DFT results

compound & space group & method & result \\
\hline
KB2H7 & Pca21 & r2SCAN & net spin moment 0.0 μ_B/atom \\
CsBaCl3 & Cmcm & HSE06 & calculated band gap 6.5 eV \\
Fe$_{3}$Cl$_{8}$ & P2/m, #10 & r2SCAN+rVV10 & net spin moment 0.0 μ_B/atom \\
BaMnS$_{2}$O$_{8}$ & P321, #150 & r2SCAN & E$_{form}$ -2.1 eV atom⁻¹ \\